gas-phase dissociative ionization e⁻ + YEt2(OH) → YEt2⁺ + OH + 2 e⁻; ωB97M-V//ωB97X-D3(BJ) (remark: not checked against measurements); 0 K thermochemical threshold energy 10.68 eV
gas-phase dissociative ionization e⁻ + SnCl2(NMe2) → SnCl2 + NMe2⁺ (rearranged) + 2 e⁻; CCSD(T)//ωB97X-D3(BJ) (remark: not checked against measurements); 0 K thermochemical threshold energy 6.78 eV
gas-phase ion-pair formation e⁻ + BMe2(OPh) → BMe2⁺ + OPh⁻ + e⁻; B2GP-PLYP-D3(BJ)//ωB97X-D3(BJ) (remark: not checked against measurements); 0 K thermochemical threshold energy 8.80 eV
the gas-phase dissociative electron attachment e⁻ + LaH(NEtMe)2 → La(NEtMe)2 + H⁻; r2SCAN-D4//ωB97X-D3(BJ) (remark: not checked against measurements); 0 K thermochemical threshold energy 2.17 eV
gas-phase dissociative electron attachment e⁻ + Te(tBu)Cl → TeCl⁻ + tBu; B2GP-PLYP-D3(BJ)//ωB97X-D3(BJ) (remark: not checked against measurements); 0 K thermochemical threshold energy -0.17 eV
gas-phase dissociative ionization e⁻ + MnCp(CO)(SMe2) → Mn(CO)(SMe2)⁺ + Cp + 2 e⁻; PBE0-D3(BJ)//ωB97X-D3(BJ) (remark: not checked against measurements); 0 K thermochemical threshold energy 8.75 eV
gas-phase dissociative electron attachment e⁻ + Sc(allyl)3 → Sc(allyl)2⁻ + allyl; ωB97M-V//ωB97X-D3(BJ) (remark: not checked against measurements; a ground state's spin is unsure); 0 K thermochemical threshold energy 2.57 eV
gas-phase ion-pair formation e⁻ + BCl2(hmds) → BCl(hmds)⁺ + Cl⁻ + e⁻, hmds: bis(trimethylsilyl)amido; ωB97M-V//ωB97X-D3(BJ) (remark: not checked against measurements); 0 K thermochemical threshold energy 6.68 eV
gas-phase dissociative electron attachment e⁻ + MnCp(CO)(NH3) → MnCp(NH3)⁻ (as loosely held pieces) + CO; ωB97M-V//ωB97X-D3(BJ) (remark: not checked against measurements; a ground state's spin is unsure); 0 K thermochemical threshold energy 0.24 eV
gas-phase ion-pair formation e⁻ + WO(NMe2) → WO⁻ + NMe2⁺ (rearranged) + e⁻; PBE0-D3(BJ)//ωB97X-D3(BJ) (remark: not checked against measurements); 0 K thermochemical threshold energy 8.54 eV
reaction C₂F₅CH=CH₂(g) + e⁻ → CF₃CF₂CHCH(g) + H⁺(g) + 2e⁻, parent molecule: 3,3,4,4,4-pentafluoro-1-butene; CCSD(T)//ωB97X-D3(BJ); 0 K thermochemical threshold energy 18.39 eV
gas-phase dissociative ionization e⁻ + Ti(NHMe)(NMe2)3 → Ti(NHMe)(NMe2)2⁺ + NMe2 + 2 e⁻; ωB97M-V//ωB97X-D3(BJ) (remark: not checked against measurements); 0 K thermochemical threshold energy 9.05 eV
gas-phase ion-pair formation e⁻ + SbMe2(NEtMe) → SbMe2⁻ + NEtMe⁺ (rearranged) + e⁻; CCSD(T)//ωB97X-D3(BJ) (remark: not checked against measurements); 0 K thermochemical threshold energy 6.60 eV
gas-phase dissociative electron attachment e⁻ + WO2(NEt2)2 → WO2(NEt2)⁻ + NEt2; B2GP-PLYP-D3(BJ)//ωB97X-D3(BJ) (remark: not checked against measurements); 0 K thermochemical threshold energy 2.40 eV
the gas-phase ion-pair formation e⁻ + Ti(SiMe3)(OMe)3 → Ti(SiMe3)(OMe)2⁺ (rearranged) + OCH3⁻ + e⁻; ωB97M-V//ωB97X-D3(BJ) (remark: not checked against measurements); 0 K thermochemical threshold energy 8.84 eV
gas-phase dissociative ionization e⁻ + CrO2(OH)(OtBu) → CrO2(OH)⁺ + OtBu + 2 e⁻; ωB97M-V//ωB97X-D3(BJ) (remark: not checked against measurements); 0 K thermochemical threshold energy 13.35 eV
gas-phase dissociative ionization e⁻ + Sc(tBu)Cl2 → Sc(tBu)Cl⁺ + Cl + 2 e⁻; PBE0-D3(BJ)//ωB97X-D3(BJ) (remark: not checked against measurements); 0 K thermochemical threshold energy 11.03 eV
the gas-phase dissociative ionization e⁻ + SbCl3(py) → SbCl3 + pyridine⁺ + 2 e⁻, py: pyridine; r2SCAN-D4//ωB97X-D3(BJ) (remark: not checked against measurements); 0 K thermochemical threshold energy 9.35 eV
gas-phase dissociative ionization e⁻ + NbCl5(NMe3) → NbCl4(NMe3) + Cl⁺ + 2 e⁻; PBE0-D3(BJ)//ωB97X-D3(BJ) (remark: not checked against measurements); 0 K thermochemical threshold energy 15.69 eV
gas-phase ion-pair formation e⁻ + GeH3(NMe2) → GeH3⁻ + NMe2⁺ (rearranged) + e⁻; PBE0-D3(BJ)//ωB97X-D3(BJ) (remark: not checked against measurements); 0 K thermochemical threshold energy 7.18 eV
gas-phase dissociative electron attachment e⁻ + V(tBu)Cl3 → V(tBu)Cl2⁻ (rearranged) + Cl; ωB97M-V//ωB97X-D3(BJ) (remark: not checked against measurements); 0 K thermochemical threshold energy 1.25 eV
gas-phase dissociative electron attachment e⁻ + SiCl3(iPr-amd) → SiCl2(iPr-amd)⁻ (rearranged) + Cl, iPr-amd: N,N'-diisopropylacetamidinato; r2SCAN-D4//ωB97X-D3(BJ) (remark: not checked against measurements); 0 K thermochemical threshold energy 2.48 eV
gas-phase dissociative ionization e⁻ + AsMe2(OiPr) → AsMe(OiPr)⁺ + CH3 + 2 e⁻; B2GP-PLYP-D3(BJ)//ωB97X-D3(BJ) (remark: not checked against measurements); 0 K thermochemical threshold energy 9.69 eV
gas-phase dissociative ionization e⁻ + Y(NMe2)2(OH) → Y(NMe2)2⁺ + OH + 2 e⁻; CCSD(T)//ωB97X-D3(BJ) (remark: not checked against measurements); 0 K thermochemical threshold energy 10.64 eV
gas-phase dissociative electron attachment e⁻ + P(SiMe3)Cl2 → P(SiMe3)Cl + Cl⁻; B2GP-PLYP-D3(BJ)//ωB97X-D3(BJ) (remark: not checked against measurements); 0 K thermochemical threshold energy -0.20 eV
gas-phase dissociative ionization e⁻ + Se(tBu)2 → Se(tBu)⁺ + tBu + 2 e⁻; CCSD(T)//ωB97X-D3(BJ) (remark: not checked against measurements); 0 K thermochemical threshold energy 10.88 eV
gas-phase dissociative electron attachment e⁻ + NbCl5(OMe2) → NbCl4(OMe2)⁻ + Cl; r2SCAN-D4//ωB97X-D3(BJ) (remark: not checked against measurements); 0 K thermochemical threshold energy 1.04 eV
gas-phase dissociative ionization AlCl₃(py) + e⁻ → [AlCl₂(py)]⁺ + Cl + 2 e⁻, py: pyridine; CCSD(T)//ωB97X-D3(BJ) (remark: not checked against measurements); 0 K thermochemical threshold energy 10.85 eV
gas-phase dissociative electron attachment e⁻ + NiMe2(tmeda) → NiMe(tmeda) + CH3⁻, tmeda: tetramethylethylenediamine; PBE0-D3(BJ)//ωB97X-D3(BJ) (remark: not checked against measurements); 0 K thermochemical threshold energy 1.90 eV
gas-phase ion-pair formation e⁻ + ScCl3(PMe3) → ScCl2(PMe3)⁺ + Cl⁻ + e⁻; ωB97M-V//ωB97X-D3(BJ) (remark: not checked against measurements); 0 K thermochemical threshold energy 7.60 eV
gas-phase ion-pair formation e⁻ + AlMe2(NMe2) → AlMe2⁻ + NMe2⁺ (rearranged) + e⁻; ωB97M-V//ωB97X-D3(BJ) (remark: not checked against measurements); 0 K thermochemical threshold energy 8.97 eV
gas-phase dissociative ionization e⁻ + AlMe3(py) → AlMe3⁺ + pyridine + 2 e⁻, py: pyridine; CCSD(T)//ωB97X-D3(BJ) (remark: not checked against measurements); 0 K thermochemical threshold energy 10.12 eV